{"compound": "pristine tantalum (110) substrate", "system": "surface Ta atom (bonded to H and 10 Ta; level with the adsorbate-free surface's top heavy atom; one of 2 alike) beside reacted AlMe2(OiPr) (split into C5H12AlO (on Ta) and H (on Ta)), at a coverage of 0.81/nm²", "method": "r2SCAN+rVV10", "remark": "other products may be lower", "internuclear distance of the tantalum-hydrogen bond [Å]": 1.99, "length of the shortest tantalum–tantalum bond [Å]": 2.78, "length of the longest tantalum–tantalum bond [Å]": 3.31}